| Crystal | Symmetry | Case | Method | Remark | Result |
|---|---|---|---|---|---|
| substrate-free HfO$_{2}$ film with a thickness of 8 cation layers, cut parallel to the (110) plane of the polar Pca21 crystal | - | polar c axis, coverage of 5 H$_{2}$O per 36 Å² on each face | r²SCAN+rVV10 | the same calculation in HSE06 missed its lab check; some molecules are loosely bound and turn easily; sensitive to the arrangement of H; the k-mesh can miss a band edge | ionisation energy I from bulk E$_{v}$ at the face with higher E$_{vac}$ 5.92 eV; IE from the bulk valence band edge (lower-E$_{vac}$ face) 5.72 eV |
| IGZO | R3m | Nb replacing Zn, ordered structure, +3 charge state, defect concentration 1×10²⁰ cm⁻³, electron-phonon scattering neglected | r²SCAN + T-matrix and Boltzmann transport | this method missed its lab check on dopants that give free carriers; the defect's scattering is probably a little low; the real, disordered material conducts heat much less well | mean defect-induced phonon scattering rate at 0.5 THz 0.10 ns⁻¹; mean defect-induced phonon scattering rate at 1 THz 2.1 ns⁻¹; mean defect-induced phonon scattering rate at 1.5 THz 20 ns⁻¹; mean defect-induced phonon scattering rate at 2 THz 160 ns⁻¹; mean defect-induced phonon scattering rate at 3 THz 74 ns⁻¹; mean defect-induced phonon scattering rate at 4 THz 88 ns⁻¹ |
| the gas-phase abstraction MoCl4 + CH3 → MoCl3 + CH3Cl | - | - | PW6B95-D3(BJ)//ωB97X-D3(BJ) | the same calculation in ωB97M-V missed its lab check on activation energies | ΔH$_{act}$ at 298 K (quartet PES, separated reactants as zero) 26.2 kJ mol⁻¹ |
| gas-phase dissociative electron attachment e⁻ + InCl3(py) → InCl2(py)⁻ (as loosely held pieces) + Cl | - | py: pyridine | ωB97M-V//ωB97X-D3(BJ) | not checked against measurements | minimum energy thermochemically required for the reaction at 0 K 1.36 eV |
| N on O's site in amorphous In-Ga-Zn oxide (In:Ga:Zn = 2:1:1) | - | at an O site originally bonded to Zn at 1.98 Å, In at 2.07 Å, In at 2.15 Å, In at 2.28 Å | HSE06 | a learned potential made the glass; not checked against measurements, and a related check on crystals missed; one site in one model | E(-/+) - E$_{VBM}$ 1.66 eV |
| CH$_{2}$OH* on Ir(211) | - | - | rev-vdW-DF2 | this method missed its lab check; some starts fell apart, so it may be short-lived | ΔE$_{f}$ (vs. CH$_{4}$(g), H$_{2}$O(g), H$_{2}$(g)) 0.23 eV |
| (101) face of alpha-cristobalite (SiO$_{2}$) bearing 4.9 fluorine atoms per square nanometer | - | C atom (bonded to H, N and C; one of 2 alike) of intact adsorbed pyridine, areal coverage of 0.61 per square nanometer | r²SCAN+rVV10 | - | d_C-H 1.08 Å; d_C-N 1.34 Å; C–C bond length 1.38 Å; vertical distance above the highest heavy atom of the adsorbate-free surface 1.1 Å |
| a-Si$_{3}$N$_{4}$ surface bearing 4.3 NH$_{2}$ groups and 4.3 NH groups per nm² | - | reaction Mo(CO)6 → MoC6O6(NH2)* (in which the surface's Si-N bond parts, with what it took from the surface in brackets) at a full inhibitor layer of butanoic acid (bound by nPrCOOH + NH2* → C4H7O2* + NH3; 4.3 per nm²), less one molecule per cell,, in-plane cell area 1.16 nm², pressure of the gas 10 Pa | transition-state theory on HSE06-D3(BJ)//r²SCAN+rVV10 | not checked against measurements; its edge-sharing tetrahedra may be unusually reactive; one patch of a glass that a learned potential made; the slab has a lower form; with estimated vibrations | lg(k/s⁻¹) for the reaction starting from the adsorbed state, 250 °C -5.6 |